DFT results

UCuSb2 (space group P4/nmm), (100) surface, 8.6 Å film; r2SCAN (remark: doubtful: it includes the strain energy of another functional's geometry); surface energy γ 0.82 J/m²
Cd4ZnSeTe4 (space group Cm), (0 1 0) surface, slab thickness = 8.9 Å; LDA (remark: doubtful: it includes the strain energy of another functional's geometry); surface energy γ 0.42 J/m²